the study of a defect (r²SCAN, against HSE06's band edges, with one trapped carrier's self-interaction removed) predicts that Al incorporated on the Ti sublattice in O5 Rb1 Ti2 Tl1 [Cm] has a formation energy of the dopant with the Fermi level at midgap of 0.51 eV.
the study of a defect (r²SCAN, against HSE06's band edges) gives B incorporated on the Si sublattice in Ca1 Ga1 N3 Si1 [Cc] a formation energy of the dopant with the Fermi level at midgap of 1.91 eV.
the study of a defect (r²SCAN, against HSE06's band edges) gives Li incorporated on the Zn sublattice in Ge1 O6 Pb1 Zn2 [R3] a formation energy of the dopant with the Fermi level at midgap of 0.94 eV.
the study of a defect (r²SCAN, against HSE06's band edges) predicts that K incorporated on the Ba sublattice in Ba2 H2 Mg1 Se2 [I4/mmm] has a formation energy of the dopant with the Fermi level at midgap of 1.01 eV.
the study of a defect (r²SCAN+rVV10, against HSE06's band edges, with one trapped carrier's self-interaction removed) gives Li on Mg's site in Mg6Pd5HfBr36 [P321] a formation energy of the dopant with the Fermi level at midgap of 0.89 eV.
the study of a defect (r²SCAN, against HSE06's band edges) gives Sn incorporated on the Sb sublattice in Bi1 O3 Sb1 [P21/c] a formation energy of the dopant with the Fermi level at midgap of 1.53 eV.
the study of a defect (r²SCAN, against HSE06's band edges) gives Zr on Ta's site in Ta2O5 [Fm-3m] a formation energy of the dopant with the Fermi level at midgap of 1.05 eV.
the study of a defect (r²SCAN, against HSE06's band edges) predicts that B incorporated on the Si sublattice in Ba1 Ge1 N8 Si5 [Cm] has a formation energy of the dopant with the Fermi level at midgap of 0.52 eV.